{"compound": "wurtzite AlN", "space_group": "P63mc", "system": "Ca on Al's site next to Ti on Al's site, charge +1, spin 1/2, about C1 symmetry", "method": "PBEsol on HSE06 geometries", "total spin population on the Al atoms [electrons]": 0.02, "total spin population on the Ca atoms [electrons]": 0.05, "total spin population on the N atoms [electrons]": 0.94, "total spin population on the Ti atoms [electrons]": 0.00}
{"compound": "alpha-Al2O3", "space_group": "R-3c", "system": "Y on Al's site next to Zn on Al's site, charge 0, spin 1/2, about C1 symmetry", "method": "DD-PBE0 on HSE06 geometries", "total spin population on the Al atoms [electrons]": -0.02, "total spin population on the O atoms [electrons]": 1.00, "total spin population on the Y atoms [electrons]": 0.01, "total spin population on the Zn atoms [electrons]": 0.01}